Simulation summary

RPBE on r2SCAN geometries predicts that Cd incorporated on the Ti sublattice (Cd_Ti) in tetragonal TiAl3 (space group I4/mmm, tetragonal) (remark: not checked against measurements) has a heat of solution of cadmium (references: bulk Cd and bulk Ti) of 2.71 eV. r2SCAN-D4/SMD//B3LYP-D4 with no outer waters predicts that the binding of C2H2N3⁻ to [Ag(C2H2N3)(H2O)] in water to give [Ag(C2H2N3)2]⁻ and H2O (ligand, in any protonation state: 1,2,4-triazole) (remark: the same calculation in ωB97M-V/SMD missed its lab check; the method's mean absolute error on like measurements is 10.1 log units) has a log10 of the complex formation constant at 25 °C of 11.2. HISS gives a Si monovacancy near the interface between Si3N4 and Si(001) (at a depth of 2.5 Å in the Si from interface 1, site bound to 4 Si, Fermi energy at the Si valence band edge, Si as reference state) (remark: one site in one model; includes a wider rearrangement of the stack; the carrier is trapped on other atoms nearby; its rebonding leaves an atom further out short of a bond; not converged with the cell's size; not checked against measurements) a formation energy (q = +1) of 2.62 eV and a formation energy (q = -1) of 4.19 eV. RPBE//rev-vdW-DF2 gives N2O* → NO* + N*, Ru(0001), 3.1 Me-amd nm⁻² precoverage (1.59 nm² cell, Me-amd: N,N'-dimethylacetamidinate) (remark: the reactant is unbound in this method, so this means little; the top lies below the separated reactants or products) an ETS − EIS, with the adsorbed reactant as initial state of -0.05 eV. rev-vdW-DF2 predicts that the band of the antisymmetric C-H stretch of CH2 bonded to C and Zn (one mode per cell) at the reacting site after the step O-SiMe3* + ZnEt2 → O-ZnEt* + SiMe3Et (earlier: SiMe3(NMe2) binds at O-H and loses NMe2 as HNMe2) on Q³ α-cristobalite SiO2(101) surface (4.9 SiOH nm⁻²) (1.6 nm² supercell) (remark: such values missed their lab check in r2SCAN+rVV10; the product may have lower forms) has a harmonic normal-mode frequency of 2957 1/cm. r²SCAN gives fluorine incorporated in place of oxygen in the amorphous InGaZnO4 network (threefold O site in the pristine host, with Ga at 1.83 Å and Zn at 1.93 and 1.96 Å) (remark: a learned potential made the glass; not checked against measurements; one site in one model; includes a lasting rearrangement of the glass) a Fermi level, counted upwards from the conduction band minimum, at which the ion takes two electrons and parts into a neutral O vacancy and a distant ion (charge +1) of 0.92 eV. transition-state theory on r2SCAN+rVV10 gives the reaction Al-O + H2O → Al-OH + H-O of one molecule with one Al-O bond in LaAlO3 in the amorphous state (single representative site, bond length 1.73 Å, nearest neighbors 4 O for the attacked Al and 2 Al and 2 La for the leaving O, whose other bonds lie at 84°, 118° and 131° to the breaking bond) (remark: not checked against measurements; a learned potential made the glass; other bonds change too; may be several orders of magnitude too high; the search is unsure in glasses with a metal; includes the molecule's move from another atom, where it may react more easily; the attacked bond doesn't fully break; no tunnelling or back reaction) a lg k at 25 °C (rate constant k in s⁻¹, reactant molecule already beside the bond) of -11.9. HSE06 on r2SCAN geometries predicts that an O atom (bonded to 2 Ga and 1 Zn; 2.91 Å from the defect) at an O vacancy holding one H (charge -1; as H on metal; the missing O was bonded to 2 In and 2 Zn; nearest metals Zn at 1.7 Å, In at 1.8 Å, Zn at 2.0 Å, In at 2.4 Å and In at 3.5 Å) in amorphous 2:1:3 indium-gallium-zinc oxide (remark: such values missed their lab check; a learned potential made the glass; it may ionize in a larger cell; metals trap two of the electrons, and in HSE06 such forms are almost never as stable as charge +1) has a ¹⁷O NMR quadrupolar coupling parameter C_Q of 4.84 MHz. ωB97X-D3(BJ) predicts that gaseous Fe(C2Me2)(CO)4⁺ (doublet, cation of: (2-butyne)tetracarbonyliron) has a Hirshfeld atomic charge of Fe of 0.06 e, a Hirshfeld charge on the 2-butyne ligand of 0.34 e, a minimum Hirshfeld charge on a single CO ligand of 0.12 e, a most positive Hirshfeld fragment charge of any coordinated CO of 0.16 e, an unpaired spin population on iron from Hirshfeld analysis of 0.88 and a Hirshfeld spin population on the 2-butyne ligand of 0.05. a mean-field microkinetic model on RPBE//rev-vdW-DF2 (worse than guessing on published processes) predicts that thermal ALD of Ni2Al3 on Al-terminated Ni2Al3(10-11) from Ni(acac)2, then Al(N(CH3)2)3, then H2 (doses: 10 Pa for 2 s then 100 Pa for 10 s then 100 Pa for 10 s, with 5 s purges, acac: acetylacetonate) (remark: this model missed its lab check; the precursor already loosens a ligand as it lands; the model has no sink for the precursor's carbon, so any that stays limits growth; saturation is unsure, as dense layers rebuild the surface; no growth of Ni2Al3, with solid C favoured; that may be false, as this functional puts deposition too far uphill; not yet steady) has a net Al atom uptake per ALD cycle at 400 °C of 0.00 atoms/nm² and a net Ni atom uptake per ALD cycle at 400 °C of 0.00 atoms/nm². ωB97M-V//ωB97X-D3(BJ) gives the gas-phase dissociative electron attachment e⁻ + Zr(NHMe)(NMe2)3 → Zr(NHMe)(NMe2)2⁻ (rearranged) + NMe2 (remark: not checked against measurements) a thermodynamic energy threshold E_thr at 0 K of 3.66 eV. LC-ωPBE-D3(BJ)/SMD//B3LYP-D4 gives the aqueous cleavage of the Si-Si bond of SiH2-Si on an edge of a ten-atom silicon cage capped with H, as on a (100) face (a cluster model of silicon), by HF with H3O⁺ (with 3 extra waters treated explicitly, 1 mol L⁻¹ preassembled etchant, via an associative path other than the lowest path identified) (remark: this method missed its lab check) a Gibbs free energy barrier at 25 °C (largest rise from the reactants or any preceding minimum) of 151.9 kJ mol⁻¹.